rutile SnO2 (P42/mnm), Ag on Sn's site, in its lowest form at each charge by DD-r2SCAN (remark: not checked against measurements) -> ΔV_rel (q = +1, EF = EV) -3.7 Å3, relaxation volume (charge state +1, electron reservoir at the CBM) 4.9 Å3, sensitivity of the defect formation energy to biaxial tensile strain in the (001) plane, charge state +1, electron chemical potential at the VBM 82 meV/%, dE_f/dε (uniaxial stress ∥ [100], tensile ε > 0, q = +1, EF = E_VBM) 16 meV/%
Ge (Fd-3m), As on Ge's site at the coherent twin boundary on (111), charge 0, with its carrier, as in a heavily doped crystal by r2SCAN (VASP) -> relaxation volume far from the fault 7.5 Å3
hexagonal La2O3 (P-3m1), O self-interstitial, in its lowest form at each charge by HSE06 hybrid DFT (remark: not checked against measurements) -> relaxation volume in charge state 0 14.6 Å3, formation energy sensitivity to equibiaxial tensile strain in the (001) plane for the defect with charge 0, ∂E_form/∂ε -98 meV/%, dE_f/dε for uniaxial stress ∥ [100] (ε > 0 in tension, q = 0, min. over orientations) -49 meV/%, strain sensitivity of the defect formation energy under [100] uniaxial tensile stress, signed maximum over orientations (q = 0) -1 meV/%
α-quartz SiO2 (P3221), interstitial P, in the lowest form on its migration path by GGA-PBEsol (remark: a rival form or path lies close; not checked against measurements) -> ΔV_rel (q = -1, EF = EV) 42.1 Å3, relaxation volume (charge state -1, electron reservoir at the CBM) 29.6 Å3
diamond cubic Si, substitutional B dopant complexed with a Si self-interstitial, in its lowest form at each charge by r2SCAN meta-GGA -> ΔV_rel (q = +1, EF = EV) -3.6 Å3, relaxation volume (charge state +1, electron reservoir at the CBM) -6.4 Å3, sensitivity of the defect formation energy to biaxial tensile strain in the (001) plane, charge state +1, electron chemical potential at the VBM 27 meV/%, dE_f/dε for uniaxial stress ∥ [110] (ε > 0 in tension, q = +1, EF = E_VBM, min. over orientations) 4 meV/%, strain coefficient of the formation energy (tension positive) for uniaxial loading along [110] with free lateral relaxation, most positive over orientations, charge +1, Fermi level at EV 22 meV/%
m-ZrO2, Ti in an interstitial position, in the lowest form on its migration path by HSE06 hybrid DFT (remark: a rival form or path lies close; not checked against measurements) -> ΔV_rel (q = +4, EF = EV) 14.3 Å3, relaxation volume (charge state +4, electron reservoir at the CBM) 12.0 Å3
wurtzite AlN (P6_3mc), Ir substituting for Al, in its lowest form at each charge by DD-r2SCAN (remark: not checked against measurements) -> ΔV_rel (q = +2, EF = EV) 4.3 Å3, relaxation volume (charge state +2, electron reservoir at the CBM) 18.4 Å3, sensitivity of the defect formation energy to biaxial tensile strain in the (001) plane, charge state +2, electron chemical potential at the VBM 42 meV/%, dE_f/dε (uniaxial stress ∥ [100], tensile ε > 0, q = +2, EF = E_VBM) 15 meV/%
CaF2-type CoSi2, B substituting for Si by RPBE (remark: not checked against measurements) -> V_rel -5.8 Å3, strain derivative of the formation energy under tensile biaxial strain in the (001) plane 46 meV/%, strain derivative of the defect formation energy under uniaxial tension along [100] 14 meV/%
3C-SiC (F-43m), Ga substituting for Si, in its lowest form at each charge by DD-r2SCAN (remark: not checked against measurements) -> ΔV_rel (q = -1, EF = EV) 4.5 Å3, relaxation volume (charge state -1, electron reservoir at the CBM) 4.8 Å3, sensitivity of the defect formation energy to biaxial tensile strain in the (001) plane, charge state -1, electron chemical potential at the VBM -89 meV/%, dE_f/dε (uniaxial stress ∥ [110], tensile ε > 0, q = -1, EF = E_VBM) -47 meV/%
Al-Re compound Al6Re (Cmcm), Al vacancy, site of multiplicity 8 and symmetry ..m by r2SCAN meta-GGA -> relaxation volume in a 112-site supercell 0.2 Å3
m-HfO2, W substituting for Hf complexed with a Hf vacancy, in its lowest form at each charge by DD-r2SCAN (remark: not checked against measurements) -> ΔV_rel (q = -3, EF = EV) 3.8 Å3, relaxation volume (charge state -3, electron reservoir at the CBM) 0.1 Å3
α-Al2O3 (R-3c), Be on Al's site, in its lowest form at each charge by HSE06 hybrid DFT (remark: not checked against measurements) -> relaxation volume in charge state 0 0.4 Å3
Mo (Im-3m), W on Mo's site by RPBE (remark: the same calculation in PBEsol missed its lab check) -> V_rel 0.3 Å3, strain derivative of the formation energy under tensile biaxial strain in the (110) plane -6 meV/%, strain derivative of the defect formation energy under uniaxial tension along [100] -3 meV/%
InGaZnO4 (indium gallium zinc oxide) (P2/m), Li substituting for Zn complexed with W substituting for In, with its cations ordered, in its lowest form at each charge by DD-r2SCAN (remark: not checked against measurements) -> ΔV_rel (q = +1, EF = EV) -2.7 Å3, relaxation volume (charge state +1, electron reservoir at the CBM) 1.0 Å3
hcp Ru (P6_3/mmc), substitutional Zn dopant complexed with a monovacancy, in the lowest form on its migration path by r2SCAN meta-GGA (remark: a rival form or path lies close; the same calculation in PBEsol missed its lab check) -> V_rel -3.7 Å3
wurtzite GaN, Mg substituting for Ga complexed with F in an interstitial position, in its lowest form at each charge by r2SCAN meta-GGA (remark: not checked against measurements) -> ΔV_rel (q = -1, EF = EV) 12.1 Å3, relaxation volume (charge state -1, electron reservoir at the CBM) 6.4 Å3, sensitivity of the defect formation energy to biaxial tensile strain in the (001) plane, charge state -1, electron chemical potential at the VBM -174 meV/%, dE_f/dε for uniaxial stress ∥ [100] (ε > 0 in tension, q = -1, EF = E_VBM, min. over orientations) -72 meV/%, strain coefficient of the formation energy (tension positive) for uniaxial loading along [100] with free lateral relaxation, most positive over orientations, charge -1, Fermi level at EV -52 meV/%
ordered Hf0.5Zr0.5O2 (Pc), Al substituting for Zr complexed with H in an interstitial position, an ordered alloy, in its lowest form at each charge by r2SCAN meta-GGA (remark: not checked against measurements) -> relaxation volume in charge state 0 -1.2 Å3, formation energy sensitivity to equibiaxial tensile strain in the (001) plane for the defect with charge 0, ∂E_form/∂ε 38 meV/%, ∂E_form/∂ε for [100] uniaxial loading with free lateral relaxation, tensile strain positive, charge 0 -53 meV/%
beta-Si3N4 (P6_3/m), S in an interstitial position, in the lowest form on its migration path by r2SCAN meta-GGA (remark: a rival form or path lies close; not checked against measurements) -> ΔV_rel (q = -2, EF = EV) 3.4 Å3, relaxation volume (charge state -2, electron reservoir at the CBM) -1.2 Å3
bixbyite In2O3, Mn in an interstitial position, in the lowest form on its migration path by r2SCAN meta-GGA (remark: depends on the cell's size; a rival form or path lies close; not checked against measurements) -> ΔV_rel (q = +3, EF = EV) 12.8 Å3, relaxation volume (charge state +3, electron reservoir at the CBM) 29.0 Å3
zircon-type HfSiO4, Si vacancy, in its lowest form at each charge by HSE06 hybrid DFT (remark: a doubtful state; an unsure charge correction; not checked against measurements) -> ΔV_rel (q = -4, EF = EV) 7.2 Å3, relaxation volume (charge state -4, electron reservoir at the CBM) -8.6 Å3
C (Fd-3m), interstitial H, in its lowest form at each charge by r2SCAN meta-GGA -> relaxation volume in charge state 0 5.0 Å3, formation energy sensitivity to equibiaxial tensile strain in the (001) plane for the defect with charge 0, ∂E_form/∂ε -251 meV/%, dE_f/dε for uniaxial stress ∥ [110] (ε > 0 in tension, q = 0, min. over orientations) -231 meV/%, strain sensitivity of the defect formation energy under [110] uniaxial tensile stress, signed maximum over orientations (q = 0) -16 meV/%
VSi2 (vanadium silicide) (P6_222), Co substituting for vanadium by r2SCAN meta-GGA -> relaxation volume in a 243-site supercell -3.6 Å3, separation between the defect atom and its nearest Si neighbour 2.48 angstrom, QTAIM charge of the Co defect atom -0.22 e
W (Pm-3n), H diffusing interstitially, at the highest saddle for diffusion in three dimensions, H next to 3 W by r2SCAN meta-GGA (remark: rough, from a coarse k-mesh) -> V_rel 2.6 Å3
rocksalt TaC (Fm-3m), Al substituting for Ta by r2SCAN meta-GGA (remark: not checked against measurements) -> V_rel -2.7 Å3, strain derivative of the formation energy under tensile biaxial strain in the (001) plane 92 meV/%, strain derivative of the defect formation energy under uniaxial tension along [100] 39 meV/%